Simulation summary

SevenNet-0 (machine-learned potential) run on Zr3N [P6322], on the lattice of Zr3O finished: Voigt–Reuss–Hill shear modulus = 41.43 GPa, Young's modulus (Voigt–Reuss–Hill average) = 113.2 GPa, elastic stiffness coefficient c11 = 194.4 GPa, elastic stiffness coefficient c12 = 110.0 GPa, elastic stiffness coefficient c13 = 117.5 GPa, elastic stiffness coefficient c33 = 189.8 GPa
PET-OMat-S (machine-learned potential) run on CoAu3In4 [P-3m1] finished: Voigt–Reuss–Hill shear modulus = 17.40 GPa, Young's modulus (Voigt–Reuss–Hill average) = 48.58 GPa, elastic stiffness coefficient c11 = 90.50 GPa, elastic stiffness coefficient c12 = 73.34 GPa, elastic stiffness coefficient c13 = 58.94 GPa, elastic stiffness coefficient c33 = 146.2 GPa
DFT (PBEsol) run on Cd5HgSe4Te2 [P3m1] finished: Voigt–Reuss–Hill shear modulus = 13.74 GPa, Young's modulus (Voigt–Reuss–Hill average) = 37.59 GPa, elastic stiffness coefficient c11 = 66.81 GPa, elastic stiffness coefficient c12 = 41.06 GPa, elastic stiffness coefficient c13 = 33.72 GPa, elastic stiffness coefficient c33 = 76.67 GPa
vdW-DF3-opt2 run on TlPb2F5 [I4/mmm] finished: Voigt–Reuss–Hill shear modulus = 14.36 GPa, Young's modulus (Voigt–Reuss–Hill average) = 37.53 GPa, elastic stiffness coefficient c11 = 96.23 GPa, elastic stiffness coefficient c12 = 40.78 GPa, elastic stiffness coefficient c13 = 8.74 GPa
SevenNet-0 (machine-learned potential) run on PdNi2SnIn6 [Pm] (remark: doubtful: it relaxed to a cell whose proportions differ from the given one's by over 8%) finished: Voigt–Reuss–Hill shear modulus = 9.71 GPa, Young's modulus (Voigt–Reuss–Hill average) = 27.61 GPa, Voigt-Reuss-Hill Poisson ratio ν_VRH = 0.422, aggregate compressional wave velocity VP = 3.006 km s⁻¹, transverse sound velocity vt of the polycrystalline aggregate = 1.104 km s⁻¹, elastic Debye temperature θD = 134.2 K
rev-vdW-DF2 run on CaO finished: Voigt–Reuss–Hill shear modulus = 79.69 GPa, Young's modulus (Voigt–Reuss–Hill average) = 193.5 GPa, Voigt-Reuss-Hill Poisson ratio ν_VRH = 0.214 [experimental value: shear modulus 80.59 GPa (300 K), Young's modulus 181 GPa (polycrystal, 273 K), Poisson's ratio 0.218 (rock salt, single crystal, 298 K, Hill average from single-crystal constants, ultrasonic pulse)]
r2SCAN+rVV10 run on RbInBiH [P3m1], on the lattice of CsInBiH finished: Voigt–Reuss–Hill shear modulus = 11.46 GPa, Young's modulus (Voigt–Reuss–Hill average) = 27.83 GPa, elastic stiffness coefficient c11 = 47.07 GPa, elastic stiffness coefficient c12 = 14.07 GPa, elastic stiffness coefficient c13 = 6.61 GPa, elastic stiffness coefficient c33 = 17.44 GPa
PET-OMat-S (machine-learned potential) run on Fe6InGe [P4/mmm] finished: Voigt–Reuss–Hill shear modulus = 54.43 GPa, Young's modulus (Voigt–Reuss–Hill average) = 142.7 GPa, elastic stiffness coefficient c11 = 157.7 GPa, elastic stiffness coefficient c12 = 107.8 GPa, elastic stiffness coefficient c13 = 111.1 GPa, elastic stiffness coefficient c33 = 155.6 GPa
MACE-MPA-0 (machine-learned potential) run on MnAu2In [Pmmm] finished: Voigt–Reuss–Hill shear modulus = 18.26 GPa, Young's modulus (Voigt–Reuss–Hill average) = 51.42 GPa, max. Γ phonon freq. (computed cell) = 149.2 cm^-1, Voigt-Reuss-Hill Poisson ratio ν_VRH = 0.408, aggregate compressional wave velocity VP = 3.052 km s⁻¹, transverse sound velocity vt of the polycrystalline aggregate = 1.201 km s⁻¹
DFT (PBEsol) run on K2CdSiTe4 [I-42m] finished: Voigt–Reuss–Hill shear modulus = 10.29 GPa, Young's modulus (Voigt–Reuss–Hill average) = 26.29 GPa, elastic stiffness coefficient c11 = 31.77 GPa, elastic stiffness coefficient c12 = 13.16 GPa, elastic stiffness coefficient c13 = 9.26 GPa
MACE-MPA-0 (machine-learned potential) run on Pt2Pd2Ni5 [C2/m] finished: Voigt–Reuss–Hill shear modulus = 75.56 GPa, Young's modulus (Voigt–Reuss–Hill average) = 201.2 GPa, Voigt-Reuss-Hill Poisson ratio ν_VRH = 0.331, aggregate compressional wave velocity VP = 4.870 km s⁻¹, transverse sound velocity vt of the polycrystalline aggregate = 2.446 km s⁻¹, elastic Debye temperature θD = 346.5 K
DFT (PBEsol) run on NaLuAg2Cl6 [R3], at 6 GPa finished: Voigt–Reuss–Hill shear modulus = 2.75 GPa, Young's modulus (Voigt–Reuss–Hill average) = 8.14 GPa, elastic stiffness coefficient c11 = 64.29 GPa, elastic stiffness coefficient c12 = 52.68 GPa, elastic stiffness coefficient c13 = 61.69 GPa